{"compound": "isolated Al adatom on Ti(0001) under 3% biaxial compressive strain", "method": "DFT (PBEsol)", "remark": "the same calculation in r2SCAN+rVV10 missed its lab check on metal adatoms; the program warned about an electronic state; the clean slab's structure differs between functionals", "E_b of the adatom relative to the free atom (negative = bound) [eV]": -4.104}
{"compound": "isolated Co adatom on Al(111) under 1.5% biaxial compressive strain", "method": "RPBE", "remark": "the same calculation in r2SCAN+rVV10 missed its lab check on metal adatoms; the adatom is metastable, as it's lower once it enters or rearranges the surface; functionals disagree on its spin", "E_b of the adatom relative to the free atom (negative = bound) [eV]": -2.983}
{"compound": "tin adatom on copper (111)", "method": "RPBE", "remark": "the same calculation in r2SCAN+rVV10 missed its lab check on metal adatoms", "E_b of the adatom relative to the free atom (negative = bound) [eV]": -2.833}
{"compound": "a single Cl adatom on Rh(100)", "method": "DFT (PBEsol)", "remark": "not checked against measurements", "E_b of the adatom relative to the free atom (negative = bound) [eV]": -4.112}